[r²SCAN+SOC] Sc4IrCu2Al (space group R-3m), Ag substituting for Cu, 1 in 8: electronic DOS in a window of about ±0.4 eV centered on the Fermi energy = 0.566 states/eV per atom
[HSE06] SrMgAu2Ge2 (space group C2/m, monoclinic) (remark: doubtful): electronic DOS in a window of about ±0.4 eV centered on the Fermi energy = 0.326 states/eV per atom
[PBEsol] MoAl5 (space group R-3c, rhombohedral), Ga substitutional on Al (next to 9 Al and 3 Mo), 1 in 40: electronic DOS in a window of about ±0.4 eV centered on the Fermi energy = 0.259 states/eV per atom
[LDA] LaNiGeN (space group P4/nmm, tetragonal), neutral Ni antisite on the Ge site, 32-atom cell: electronic DOS in a window of about ±0.4 eV centered on the Fermi energy = 0.498 states/eV per atom
[r2SCAN] Ru2CuAl3 (space group P4/nmm, tetragonal), neutral Al vacancy (8-fold site), 24-atom cell: electronic DOS in a window of about ±0.4 eV centered on the Fermi energy = 0.360 states/eV per atom
[OFR2] La3NPBi (space group P2_1/m, monoclinic): electronic DOS in a window of about ±0.4 eV centered on the Fermi energy = 0.129 states/eV per atom
[r2SCAN] Pt3Ni5 (space group Cmmm, orthorhombic): electronic DOS in a window of about ±0.4 eV centered on the Fermi energy = 1.100 states/eV per atom, near-E_F spin polarization = -66.66 %, largest single-site spin moment (m_max) = 0.931 μB
[LDA] Heusler TiCo2Al (space group Fm-3m, cubic), Pb substitutional on Al, 1 in 8: electronic DOS in a window of about ±0.4 eV centered on the Fermi energy = 0.730 states/eV per atom, near-E_F spin polarization = 16.92 %, net spin magnetic moment per cell = 7.298 μB, largest single-site spin moment (m_max) = 0.577 μB
[PBEsol] LuFe2Si2 (space group I4/mmm): electronic DOS in a window of about ±0.4 eV centered on the Fermi energy = 0.958 states/eV per atom
[r2SCAN] Ir (iridium) (space group I4/mmm, tetragonal), substitutional Sc, 1 in 36: electronic DOS in a window of about ±0.4 eV centered on the Fermi energy = 0.888 states/eV per atom
[r²SCAN-L] W3RhB3 (space group Cmcm, orthorhombic), S substitutional on B (next to 2 B), 1 in 18: electronic DOS in a window of about ±0.4 eV centered on the Fermi energy = 0.396 states/eV per atom
[r²SCAN+SOC] Sc6Ag5Bi (space group Immm, orthorhombic), neutral Sc vacancy (next to 7 Ag, 1 Bi and 6 Sc), 24-atom cell: electronic DOS in a window of about ±0.4 eV centered on the Fermi energy = 0.791 states/eV per atom
[LDA] Ca4Ni3Bi8 (space group P-4m2), neutral Bi vacancy (site 1 of 4), 30-atom cell (remark: doubtful: the cells may differ in a second way, such as a distortion that only some of them made, so their differences needn't come from the stated change): electronic DOS in a window of about ±0.4 eV centered on the Fermi energy = 0.605 states/eV per atom
[mTASK] Sc4Ir2Pt (space group R-3m, rhombohedral): electronic DOS in a window of about ±0.4 eV centered on the Fermi energy = 0.456 states/eV per atom
[r2SCAN] Ca2La4As3N2 (space group I4/mmm, tetragonal), neutral La vacancy, 33-atom cell: electronic DOS in a window of about ±0.4 eV centered on the Fermi energy = 0.065 states/eV per atom
[r2SCAN] Ni5Zn4In (space group P4/mmm): electronic DOS in a window of about ±0.4 eV centered on the Fermi energy = 0.466 states/eV per atom
[HSE06] Ta3NbW4 (space group Pmmm): electronic DOS in a window of about ±0.4 eV centered on the Fermi energy = 0.648 states/eV per atom, Voigt–Reuss–Hill shear modulus = 47.58 GPa, Young's modulus (Voigt–Reuss–Hill average) = 134.6 GPa, Hill-averaged Poisson ratio = 0.414
[r2SCAN] Rb2OsF6 (space group Fm-3m, cubic), neutral F self-interstitial, 36-atom cell (remark: doubtful: the cells may differ in a second way, such as a distortion that only some of them made, so their differences needn't come from the stated change): electronic DOS in a window of about ±0.4 eV centered on the Fermi energy = 0.172 states/eV per atom
[TASK] Fe3Pt (space group Pm-3n, cubic), neutral Fe antisite on the Pt site, 32-atom cell: electronic DOS in a window of about ±0.4 eV centered on the Fermi energy = 0.480 states/eV per atom, near-E_F spin polarization = -47.42 %, net spin magnetic moment per cell = 78.08 μB, largest single-site spin moment (m_max) = 3.124 μB
[r2SCAN] MgAg6Bi (space group P-6m2, hexagonal), Li substitutional on Mg, 1 in 6: electronic DOS in a window of about ±0.4 eV centered on the Fermi energy = 0.303 states/eV per atom
[HSE06] SrMgRh4 (space group F-43m): electronic DOS in a window of about ±0.4 eV centered on the Fermi energy = 0.624 states/eV per atom
[optB88-vdW] K3ScTa2O9 (space group P-3m1, trigonal), neutral Ta vacancy, 30-atom cell: electronic DOS in a window of about ±0.4 eV centered on the Fermi energy = 0.545 states/eV per atom
[r²SCAN+D3(BJ)] TiVSn2Se8 (space group P1, triclinic), As substitutional on Se (site 6 of 8), 1 in 16: electronic DOS in a window of about ±0.4 eV centered on the Fermi energy = 0.306 states/eV per atom, near-E_F spin polarization = 38.35 %, net spin magnetic moment per cell = 2.486 μB, largest single-site spin moment (m_max) = 1.566 μB
[HSE06] RhPt3Al4 (space group R3, rhombohedral), neutral Rh vacancy, 32-atom cell: electronic DOS in a window of about ±0.4 eV centered on the Fermi energy = 0.319 states/eV per atom
[r²SCAN-L] In2Al2NAs3 (space group Amm2): electronic DOS in a window of about ±0.4 eV centered on the Fermi energy = 0.180 states/eV per atom
[N12] ScTiNi (space group Pnma, orthorhombic), Zr substitutional on Sc, 1 in 8: electronic DOS in a window of about ±0.4 eV centered on the Fermi energy = 0.953 states/eV per atom
[r2SCAN] Ca2Co4Ge3P (space group P4mm), neutral Ge-on-P antisite, 40-atom cell: electronic DOS in a window of about ±0.4 eV centered on the Fermi energy = 0.496 states/eV per atom, near-E_F spin polarization = 14.29 %, net spin magnetic moment per cell = 2.917 μB, largest single-site spin moment (m_max) = 0.482 μB
[HSE06] Zr3AlC2 MAX phase, Si substitutional on C, 1 in 16: electronic DOS in a window of about ±0.4 eV centered on the Fermi energy = 0.225 states/eV per atom
[r2SCAN] TiAl3 (titanium trialuminide) (space group I4/mmm, tetragonal), Fe substitutional on Al (site 2 of 5), 8.33% Fe: electronic DOS in a window of about ±0.4 eV centered on the Fermi energy = 0.424 states/eV per atom, near-E_F spin polarization = 1.37 %, net spin magnetic moment per cell = 2.109 μB, largest single-site spin moment (m_max) = 2.571 μB
[PBEsol] SrHfZr2N4 (space group R3m), Ti substituting for Zr (site 2 of 2), 1 in 8: electronic DOS in a window of about ±0.4 eV centered on the Fermi energy = 0.252 states/eV per atom
[PBEsol] YPdAu4 (space group R3m, rhombohedral), Cd substitutional on Au (6-fold site), 25% Cd: electronic DOS in a window of about ±0.4 eV centered on the Fermi energy = 0.404 states/eV per atom
[N12] Ta3V3Rh2 (space group R32, rhombohedral) (remark: doubtful: the average over energy may be far from the value at the Fermi level itself, and can even change the other way): electronic DOS in a window of about ±0.4 eV centered on the Fermi energy = 0.954 states/eV per atom